First-principles data

Crystal & Space group & Case & Functional & Remark & Semilocal ionization energy [eV] & CBM depth below vacuum (semi-local functional) [eV] \\
\hline
Y2Zr2O7 & Fd-3m & (211) surface, against: GaAs & r2SCAN & a learned potential puts a cut that couldn't be used 0.30 J/m² lower & 5.14 & 1.73 \\
BiScSnO6 & P4_2nm & (1 1 0) slab & r2SCAN+rVV10 & - & 7.93 & 6.57 \\